{"compound": "C11H16BrN", "space_group": "P21", "method": "r2SCAN+rVV10", "mean Bader basin volume (C) [Å³]": 10.2, "mean Bader basin volume (H) [Å³]": 6.4, "mean Bader basin volume (N) [Å³]": 9.0, "mean Bader basin volume (Br) [Å³]": 42.8}
{"compound": "RbK2AgO2", "space_group": "Pnnm", "method": "DFT-r2SCAN", "mean Bader basin volume (Rb) [Å³]": 28.0, "mean Bader basin volume (K) [Å³]": 21.4, "mean Bader basin volume (Ag) [Å³]": 31.5, "mean Bader basin volume (O) [Å³]": 18.8}
{"compound": "cubic ScZrFeIr", "space_group": "No. 216", "method": "DFT-r2SCAN", "mean Bader basin volume (Sc) [Å³]": 10.0, "mean Bader basin volume (Zr) [Å³]": 13.4, "mean Bader basin volume (Fe) [Å³]": 16.8, "mean Bader basin volume (Ir) [Å³]": 26.1}
{"compound": "Ca2Mn2As2N", "space_group": "I4/mmm", "method": "DFT-r2SCAN", "mean Bader basin volume (Ca) [Å³]": 13.5, "mean Bader basin volume (Mn) [Å³]": 11.1, "mean Bader basin volume (As) [Å³]": 32.9, "mean Bader basin volume (N) [Å³]": 12.5}
{"compound": "hexagonal La2Pd7In12", "space_group": "No. 174", "method": "DFT-r2SCAN", "mean Bader basin volume (La) [Å³]": 24.4, "mean Bader basin volume (Pd) [Å³]": 22.1, "mean Bader basin volume (In) [Å³]": 20.4}
{"compound": "monoclinic CrNbO4", "space_group": "No. 12", "method": "r2SCAN+U", "mean Bader basin volume (Cr) [Å³]": 7.8, "mean Bader basin volume (Nb) [Å³]": 9.6, "mean Bader basin volume (O) [Å³]": 14.1}
{"compound": "trigonal SrMgZn2Ga2", "space_group": "No. 164", "method": "DFT-r2SCAN", "mean Bader basin volume (Sr) [Å³]": 20.3, "mean Bader basin volume (Mg) [Å³]": 6.4, "mean Bader basin volume (Zn) [Å³]": 22.3, "mean Bader basin volume (Ga) [Å³]": 26.2}
{"compound": "tetragonal Ti4Rh3Ir", "space_group": "No. 123", "method": "DFT-r2SCAN", "mean Bader basin volume (Ti) [Å³]": 9.4, "mean Bader basin volume (Rh) [Å³]": 19.7, "mean Bader basin volume (Ir) [Å³]": 21.1}
{"compound": "SrCaPdSi3", "space_group": "Fmmm", "method": "DFT-r2SCAN", "mean Bader basin volume (Sr) [Å³]": 18.5, "mean Bader basin volume (Ca) [Å³]": 14.5, "mean Bader basin volume (Pd) [Å³]": 27.0, "mean Bader basin volume (Si) [Å³]": 24.1}
{"compound": "orthorhombic LiTl2CuS2", "space_group": "No. 72", "method": "r2SCAN+rVV10", "mean Bader basin volume (Li) [Å³]": 3.2, "mean Bader basin volume (Tl) [Å³]": 28.9, "mean Bader basin volume (Cu) [Å³]": 12.7, "mean Bader basin volume (S) [Å³]": 25.5}
{"compound": "monoclinic YMoN3", "space_group": "No. 15", "method": "DFT-r2SCAN", "mean Bader basin volume (Y) [Å³]": 13.4, "mean Bader basin volume (Mo) [Å³]": 11.8, "mean Bader basin volume (N) [Å³]": 16.4}
{"compound": "triclinic Sc13In2", "space_group": "No. 2", "method": "DFT-r2SCAN", "mean Bader basin volume (Sc) [Å³]": 21.4, "mean Bader basin volume (In) [Å³]": 40.7}